Computed values

Compound  Space group  Functional  Mean Bader charge (K) [e]  Mean Bader charge (Al) [e]  Mean Bader charge (H) [e]  Mean Bader charge (C) [e]  Mean Bader charge (O) [e]
KAl(CO3)(OH)2  Cmcm  r2SCAN  0.89  2.60  0.63  2.35  -1.42